crystal	space group	system	functional	remark	result
Cd2Zn3Hg3S6Se2	P1	-	GGA-PBEsol	-	average bond length from Hg to its 4 closest atoms 2.574 Å
pyrite-type GeN2	Pa-3	(1 1 0) surface, film thickness 8.3 Å	PET-OMat-S (machine-learned potential)	-	surface energy 1.97 J m⁻²
rhombohedral PtNi2Si4	R-3m	(11-20) surface, film thickness 5.5 Å	PET-OMat-S (machine-learned potential)	-	surface energy 1.43 J m⁻²
Co5Ni2Ga	Amm2	Cd substituting for Ga, 1 in 4	r2SCAN+rVV10	-	electronic DOS in a window of about ±0.4 eV centered on the Fermi energy 0.798 states/eV per atom; spin polarization around the Fermi energy -61.41 %; M_tot per cell 39.65 Bohr magnetons; maximum site-projected spin moment 1.982 Bohr magnetons
Zr4N5	C2/m	(001) surface, 20.4 Å film	HSEsol	doubtful: it includes the strain energy of another functional's geometry	surface energy 1.43 J m⁻²
monoclinic La2ScPdO6	C2/m	V_O^0 (3-fold site), 30-atom simulation cell, with respect to the elemental phases	OFR2	doubtful: it includes the strain energy of another functional's geometry	formation enthalpy 2.48 eV
orthorhombic FeW7B4	Imma	middle dopant–dopant configuration	r2SCAN+rVV10	-	electronic DOS in a window of about ±0.4 eV centered on the Fermi energy 0.462 states/eV per atom; spin polarization around the Fermi energy -9.62 %; M_tot per cell 4.599 Bohr magnetons; maximum site-projected spin moment 2.469 Bohr magnetons
Au2In3	-	(0001) surface slab, around 13 angstroms thick, outermost indium swapped out for tin	DFT-LDA	-	vacuum work function 4.14 eV
Sc4RuPd2Zn	C2/m	-	GGA-PBEsol	-	electronic DOS in a window of about ±0.4 eV centered on the Fermi energy 0.603 states/eV per atom
trigonal Ba9Bi2AsO3	P-3m1	-	GGA-PBEsol	-	V/N 30.1 Å³ per atom
monoclinic Sn5Ge2Si5	Pm	Ga_Sn (next to 1 Ge and 3 Sn), 1-in-10 replacement	HSE	doubtful: it includes the strain energy of another functional's geometry	ΔE_sub -0.25 eV
orthorhombic SrSb2Se4	Fdd2	I_Se (4-fold site), 1-in-16 replacement	r²SCAN	-	lattice constant a 13.58 Å; lattice constant b 13.38 Å; lattice constant c 9.329 Å; average distance from the dopant site to its 2 nearest neighbors 3.279 Å; relative change in volume per atom 3.397 %
orthorhombic LuNiAl2	Cmcm	(0 0 1) surface, film thickness 10.2 Å	MACE-MPA-0 (machine-learned potential)	-	surface energy 1.69 J m⁻²
hexagonal KICl2	P63/mmc	-	SevenNet-0 (machine-learned potential)	doubtful: it relaxed to a cell whose proportions differ from the given one's by over 8%	G_Hill 1.24 GPa; modulus of elasticity (Hill average) 3.58 GPa; elastic stiffness constant C11 10.38 GPa; elastic stiffness constant C12 7.77 GPa; elastic stiffness constant C13 12.11 GPa; elastic stiffness constant C33 26.76 GPa
wolframite-type GaTaO4	P2/c	Ca_Ga, 1-in-4 replacement	GGA-PBEsol	-	ΔE_sub -0.30 eV
L12 ScRh3	-	(1 1 1) surface, film thickness 9.0 Å	r²SCAN	-	vacuum work function 4.27 eV
orthorhombic TiCo6Al5	Cmmm	(0 1 0) surface, film thickness 18.1 Å	r²SCAN	-	surface energy 2.17 J m⁻²
monoclinic Zn5SeTe4	Cm	-	r²SCAN	-	CBM effective mass 0.12 m_e
monoclinic MgZnBi	C2/m	free-standing 2D crystal, 2-layer	r2SCAN+D3(BJ)	-	electronic DOS in a window of about ±0.2 eV centered on the Fermi energy 0.189 states/eV per atom
monoclinic NaC2O2	P21/c	N_O (4-fold site), 6.25% N substitution	r²SCAN	-	calculated gap between the highest occupied and lowest unoccupied levels 1.202 eV
orthorhombic InGa2N2As	Imm2	-	GGA-PBEsol	without LO-TO splitting	top zone-centre optical mode 527 1/cm
Ti3Ga2N	P4132	(001) surface, 8.5 Å film	GGA-PBEsol	-	vacuum work function 3.81 eV
tetragonal LaMn12	I4/mmm	V_Mn^0 (12-fold site), Mn-rich environment, 26 atoms per supercell	BEEF-vdW	doubtful: it includes the strain energy of another functional's geometry	formation enthalpy 1.28 eV
Sc4ZrZn	P4/mmm	Au substituting for Zn, 1 in 4	PET-OMat-S (machine-learned potential)	-	ΔE_sub -0.80 eV